Simulation summary

compound; space group; functional; compression modulus [GPa]
FeIr6Mn5; Cmmm; r²SCAN; 223
C15 HfW2; Fd-3m; r²SCAN; 232